DFT results

splitting of Si(OH)₃-OSiH₃ (model cluster for SiO₂) at its Si–O bond by the OH⁻ anion together with the N(CH₃)₄⁺ cation in aqueous medium, associative reaction path, 1 M etchant as a preformed complex, 3 added explicit waters
functional: ωB97M-V/C-PCM//B3LYP-D4
remark: this method missed its lab check
ΔG‡(25 °C, largest rise from reactants or any earlier minimum): 50.9 kJ mol⁻¹
common logarithm of the transition-state theory (TST) rate per bond per second with 1 molar pre-associated etchant at 25 °C: 3.9

aqueous-phase reaction GeH(GeH₃)(SiH₃)-GeH₃ + HF₂⁻ (Ge–Ge cleavage, SiGe cluster model), 3 additional explicit water molecules, 1 M etchant, direct pathway without adduct formation
functional: PBE0-D3(BJ)/SMD//B3LYP-D4
remark: this method missed its lab check; ωB97M-V's barriers for Ge and SiGe are far above those from measured etch rates
ΔG‡(25 °C, largest rise from reactants or any earlier minimum): 162.1 kJ mol⁻¹
lg(k/s⁻¹) per bond from Eyring theory at 25 °C and c(etchant) = 1 mol/L: -15.6